DFT results

| compound | symmetry | case | method | remark | result |
|---|---|---|---|---|---|
| diamond cubic Si | - | Os at an interstitial site, energetically preferred configuration in each charge state | DD-r2SCAN | - | relaxation volume (charge +2, Fermi level at the valence band top) 2.3 Å³; relaxation volume (charge +2, Fermi level at the conduction band bottom) -3.1 Å³; slope of the formation energy with tensile biaxial strain in the (001) plane (charge +2, Fermi level at the valence band top) -18 meV/%; slope of the formation energy with tensile strain under uniaxial stress along [110] (charge +2, Fermi level at the valence band top) -8 meV/% |
| amorphous form of InGaZnO4 | - | O atom (of a hydroxyl; neighbours Zn at 2.08 Å (which has 4 O), Ga at 2.13 Å (5 O), In at 2.18 Å (5 O); H at 0.974 Å; 0.97 Å from the defect) at interstitial H (charge +1; as a hydroxyl; nearest metals Zn at 2.5 Å, Ga at 2.5 Å, In at 2.6 Å, In at 3.4 Å and In at 3.4 Å) | HSE06 on r2SCAN geometries | such values missed their lab check; a learned potential made the glass | quadrupole coupling C_Q of ¹⁷O -5.79 MHz; field-gradient asymmetry η 0.53 |
| the reaction Ru(PF3)* → Ru* + PF3* on Ru(0001) precovered with 5.9 P per nm² | - | 1.02 nm² cell | RPBE//rev-vdW-DF2 | the surface itself rearranges; the barrier may be too low, as DFT didn't follow the whole path; the clean surface's value is doubtful | energy of the transition state less that on the clean surface, both relative to the gas -0.26 eV |
| clean Au(111) | - | ordered monolayer of the thiol C6HF5S (R-SH → RS* + ½ H2, R = pentafluorophenyl), 3.92 × 10¹⁴ molecules/cm², 2 per cell | r2SCAN+rVV10 on rev-vdW-DF2 geometries | this kind of calculation missed its lab check; without the metal adatoms that real thiolates bind; such changes were mostly too negative; without the herringbone reconstruction | change in work function on coating 0.38 eV |
| (101)-oriented alpha-cristobalite SiO2 with 4.9 Q3 Si-OH surface sites per nm² | - | band of the O-H stretch of hydrogen-bonded OH bonded to Si (one mode per cell) at the reacting site after the step O-H* + RuCp2 → O-Ru(C5H5)* + CpH, in-plane cell area of 1.6 nm² | r2SCAN+rVV10 | not checked against measurements; the product may have lower forms | infrared intensity (per cell, field normal to the surface) 17 km/mol |
| V_O in an Ru(0001)/a-SiO2/Ru(0001) stack with 1.1 extra O atoms per nm² | - | 3.8 angstrom from the electrode's outer atomic plane at interface no. 1, inside non-crystalline SiO2, bonding partners 2 Si, 10.5×10¹³ per square centimetre | LAK | one site in one model; not checked against measurements | formation energy at the electrode's Fermi level (against O2 molecules) 5.36 eV; scavenging energy to move this site's O into the electrode (negative if favourable) (between the electrode's inner atoms) 6.23 eV; energy to move this site's O to the nearer interface (negative if favourable) 2.29 eV |
| polar o-phase (Pca21) Hf0.5Zr0.5O2 (001) film with 8 layers of metal ions and vacuum on both sides | - | [001] polar axis, layer-by-layer Hf/Zr ordering, O → 2 F exchange on both faces (2 per face per 26 Å²), faces assigned by as-cut polarity | r2SCAN+rVV10 | not checked against measurements; the film left that phase as it relaxed, and what it became depends on the search | mean bond length in cation layer 1 (counted from the polarization's positive face) 2.086 Å; mean bond length in cation layer 2 (counted from the polarization's positive face) 2.121 Å; mean bond length in cation layer 3 (counted from the polarization's positive face) 2.118 Å; mean bond length in cation layer 4 (counted from the polarization's positive face) 2.118 Å; mean bond length in cation layer 5 (counted from the polarization's positive face) 2.118 Å; mean bond length in cation layer 6 (counted from the polarization's positive face) 2.118 Å |
| B2 RhAl | Pm-3m | - | r2SCAN + Boltzmann transport | this method missed its lab check | electron mean free path at 295 K, as ρλ over the phonon-limited resistivity 42.3 nm; current-weighted electron mean free path at 295 K 60.8 nm |
| freestanding (111)-oriented monoclinic HfO2 (P21/c) thin film with a thickness of 3 cation layers | - | O → 2 F substitution, 4 per 49 Å² on each side | r2SCAN+rVV10 | not checked against measurements | mean bond length of O bound to 3 cations (at the surface) 2.07 Å; mean Bader charge of O bound to 3 cations (at the surface) -1.29 e; mean bond length of O bound to 4 cations (at the surface) 2.21 Å; mean Bader charge of O bound to 4 cations (at the surface) -1.34 e |
| Mg-doped rutile TiO2 with 1 Mg replacing Ti and 1 O vacancy per 8 formula units | - | lowest-energy arrangement considered, (101) film with in-plane lattice parameters fixed to those of RuO2, SG P1 | r2SCAN+rVV10 | not checked against measurements; for one orientation of the dopants | mean bond length of Mg 1.976 Å; shortest bond of Mg 1.955 Å; effective coordination number of Mg 5; largest displacement of Mg from its ideal site 0.12 Å; mean bond length of Ti 1.923 Å; shortest bond of Ti 1.755 Å |
| electron-impact fragmentation of GeFBr2 gas into the cation GeBr2⁺ and the atomic anion F⁻ | - | - | PBE0-D3(BJ)//ωB97X-D3(BJ) | not checked against measurements | thermochemical threshold energy at 0 K 9.55 eV |
| β-Si3N4(0001) slab capped with 6.0 NH2/nm² and 6.0 NH/nm² | - | etch step (*N)2(*NH)SiH + HF(g) + H2O(g) → (*N)2(*NH)SiF + H2(g) + H2O(g) (HF replacing H, with H2O as the proton's relay), simulation cell of 1.50 nm² | RPBE//r2SCAN+rVV10 | not checked against measurements | co-adsorption energy of both molecules before reaction (negative if bound) -0.58 eV; reaction energy (from the separated reactants to the separated products) -1.32 eV; reaction energy (from the separated reactants to the adsorbed products, before desorption) -1.42 eV; desorption energy of both gaseous products 0.10 eV |
| a-In–Ga–Zn–O with cation ratio In:Ga:Zn = 4:1:1 | - | 12 non-hydroxyl O atoms (those within 4 Å of the defect) at interstitial H (charge -1; as a hydroxyl; nearest metals Zn at 2.3 Å, In at 2.5 Å, In at 2.6 Å, In at 2.6 Å and In at 2.8 Å) | DFT-r2SCAN | not checked against measurements; a learned potential made the glass; it may ionize in a larger cell; metals trap two of the electrons, and in HSE06 such forms are almost never as stable as charge +1; without the cell's charged background, about 0.2 eV higher per unit of positive charge | mean initial-state O 1s binding-energy shift (relative to the same atoms without the defect) -0.02 eV |
| CH3CH(CH3)NCHCHNC(CH2)CH3* → CH3CH(CH3)NCHCHNC(CH)CH3* + H* on Al/Ni-terminated NiAl(110) | - | - | rev-vdW-DF2 | - | C-H distance in the transition state (breaking bond) 1.76 Å; magnitude of the transition state's imaginary frequency (rigid slab) 725 cm-1; net Bader charge on the adsorbate in the transition state -1.98 e; zero-point correction to the forward barrier -0.14 eV |
| OH/θ-CuAl2(001), Al-terminated surface | - | in-plane cell area 1.46 nm² | optB88-vdW//rev-vdW-DF2 | not checked against measurements; the surface itself rearranges | mean formation energy per adsorbate (10.9 per nm², against H2O(g) and H2(g)) -1.73 eV |
| bare (10-10)-oriented AlN surface | - | recoil ejection of N from the surface, T = 0 K, cell area A = 0.93 nm², E_recoil = 12.51 eV, outward and ⊥ surface, N bound to 4 substrate Al atoms, height −0.84 Å relative to the topmost atom, single trajectory | r2SCAN molecular dynamics | - | rise of the N (at 43.17 fs) 3.53 Å; rise of the N (at 56.76 fs) 4.04 Å; rise of the N (at 72.92 fs) 4.51 Å |
| 4H-SiC | P63mc | Sr on Si's site, 4H polytype, quasi-cubic (k) Si site, charge -2, no free-carrier scattering, averaged over directions | HSE06 (partly with r2SCAN force constants) + T-matrix and Boltzmann transport | the same calculation in r2SCAN missed its lab check on dopants that give free carriers; the defect's scattering is probably a little low; may not be converged in the phonon mesh; from a small supercell, whose images affect the defect strongly | threshold defect concentration (lowering the lattice thermal conductivity at 300 K by 10%) 1.7e+18 cm⁻³; threshold defect concentration (lowering the lattice thermal conductivity at 300 K by 50%) 3.2e+19 cm⁻³ |
| pseudomorphic Pd film on Mo(100) | - | - | RPBE | the same calculation in r2SCAN+rVV10 missed its lab check on wetting | binding energy per atom of the first monolayer against free atoms (positive if bound) 3.97 eV; energy per atom to bury the first monolayer under the substrate's top layer 1.95 eV |
| the reaction AlH(CH3)I* → AlH(CH3)* + I* on Al-terminated Al3Ta(110) | - | - | r2SCAN+rVV10//rev-vdW-DF2 | the same calculation in rev-vdW-DF2 missed its lab check | activation barrier from the adsorbed reactant 0.39 eV; energy of the transition state relative to the gas-phase reactant -1.94 eV |
| amorphous indium-gallium oxide (1:5 In:Ga) | - | Ga atom (bonded to 5 O; 3.57 Å from the defect) at interstitial H (charge -1; as a hydroxyl; nearest metals Ga at 2.5 Å, In at 2.6 Å, Ga at 2.7 Å, Ga at 3.0 Å and Ga at 3.1 Å) | HSE06 on r2SCAN geometries | such values missed their lab check; a learned potential made the glass; metals trap two of the electrons, and in HSE06 such forms are almost never as stable as charge +1 | quadrupole coupling C_Q of ⁷¹Ga -18.4 MHz |
| [Co(C5H7O2)(OH)(H2O)2] dissolved in water | - | trigonal bipyramidal, quartet, ligand bound by 2 carbonyl O; ligand, in any protonation state: acetylacetonate | B3LYP-D4/C-PCM with no outer waters | - | O-H bond length of the most positive H 0.971 Å; zero-point energy 452.1 kJ/mol; coordination number of Co 5 |
| gaseous HfOI⁻ | - | singlet, anion of: iodooxohafnium | ωB97X-D3(BJ) | - | Hf-O distance 1.763 Å; Hf-I distance 2.800 Å; I-Hf-O angle 118 degrees |
| amorphous indium-zinc oxide (2:1 In:Zn) | - | In atom (bonded to 6 O at 2.07 to 2.52 Å), pristine structure from quench run 2 | r2SCAN with semicore states | such values missed their lab check, which had only other elements; a learned potential made the glass | quadrupole coupling C_Q of ¹¹⁵In -301 MHz |
| reaction cyclo[CCHCHCHCHCH]* → cyclo[CCCHCHCHCH]* + H* on Mo/N-terminated β-Mo2N(001) | - | - | optB88-vdW//rev-vdW-DF2 | the same calculation in rev-vdW-DF2 missed its lab check | activation barrier from the adsorbed reactant 0.43 eV |